Simulation summary

Crystal  Symmetry  System  Theory  Remark  Result
strontium palladium oxide (SrPd4O8)  R-3m, No. 166  (0001) in-plane biaxial strain of -3%  BEEF-vdW  -  elastic strain energy 16.66 meV atom⁻¹; mean in-plane normal stress in the tension-positive convention -5.761 GPa
SrAg2SeTe  P3m1  -1.5% biaxial strain in the (10-10) plane  DFT (PBEsol)  -  V/N 25.4 Å³ per atom
V6RuCo intermetallic  Pm-3, No. 200  -  r2SCAN meta-GGA  -  length of lattice vector a 4.690 Å; calculated density 7.493 g/cm3; average nearest-neighbor distance ⟨dNN⟩ 2.394 Å; shortest bond length from Co to its first coordination sphere 2.616 Å; longest Co bond length in the first coordination shell 2.616 Å
cesium rubidium copper fluoride (Cs2RbCuF6)  Fm-3m, No. 225  -  DFT (PBEsol)  -  calculated electronic band gap 1.06 eV
C6H4N2O4  P21/c, No. 14  under 3 GPa  HSE06+D3  -  electron band mass 2.02 mₑ
ZrPt5Co2 intermetallic  I4/mmm, No. 139  without spin polarization  DFT (PBEsol)  -  length of lattice vector a 3.893 Å; lattice parameter c 15.13 Å; calculated density 17.16 g/cm3; average nearest-neighbor distance ⟨dNN⟩ 2.621 Å
PtAlIn  P4/nmm  +0.75% uniaxial strain along [100]  rev-vdW-DF2  -  V/N 19.9 Å³ per atom
Pd3Sn4 intermetallic  R-3m, No. 166  -  HSE06 hybrid DFT  doubtful: it includes the strain energy of another functional's geometry  formation energy from the elements -0.54 eV atom⁻¹
barium zinc copper phosphide (BaZnCu2P2)  P-3m1, No. 164  -  r2SCAN meta-GGA  -  formation energy from the elements -0.49 eV atom⁻¹
Ag2ZnSnS4  Aem2  -  r²SCAN50  -  calculated electronic band gap 3.84 eV
chalcopyrite copper aluminum ditelluride  -  under uniaxial strain of -0.75% in the [001] direction  DFT (PBEsol)  -  electron band mass 0.10 mₑ
Ca3CdZn2N2As2  Pm, No. 6  -  HSE06 hybrid DFT  -  V/N 18.9 Å³ per atom
TiW2Al5 intermetallic  P4/mmm, No. 123  under uniaxial strain of +1% in the [110] direction  BEEF-vdW  -  V/N 15.5 Å³ per atom
cesium sodium chloride (CsNa4Cl5)  Immm, No. 71  -  r²SCAN+rVV10  -  electron band mass 0.43 mₑ
iron silicide (Fe5Si)  P-62m, No. 189  (0001) in-plane biaxial strain of +1%  DFT (PBEsol)  -  perpendicular strain ε⊥ along the (0001) normal -0.683 %
carbon tetraiodide (CI4)  I-42m, No. 121  -  HSE06+D3  -  V/N 40.7 Å³ per atom